Crystal, Space group, Theory, Remark, Excess enthalpy over a mechanical mixture of P3m1 Mg2Zn4SSe5 and P3m1 Mg2Cd4SSe5 [meV atom⁻¹]
Mg2Zn3CdSSe5, P3m1, DFT-PBEsol, doubtful: it includes the strain energy of another functional's geometry, 13.74